Calculated properties

Task: estimate the r²SCAN+rVV10 result for the band of the antisymmetric C-H stretch of CH3 bonded to O (the higher in wavenumber of 2 such; 2 modes per cell) at the reacting site after the step Si-H* + Si(nPr)(OMe)3 → Si-Si(nPr)(OMe)2* + MeOH on H-terminated Si(100)-(2×1) (one H per dimer atom) (computational cell 1.2 nm² in area) (remark: the product may have lower forms).
Answer: intensity-weighted centroid of the harmonic frequencies 3092 cm^-1, Morse-corrected vibrational frequency 2958 cm^-1 and harmonic frequency with H replaced by D 2292 cm^-1